C$_{24}$H$_{15}$F$_{6}$O$_{8}$PSe$_{8}$ in P$\bar{1}$, No. 2 was studied in PBEsol+D3(BJ) (remark: doubtful: it includes the strain energy of another functional's geometry), where its E$_{f}$ equals -0.38 eV atom⁻¹.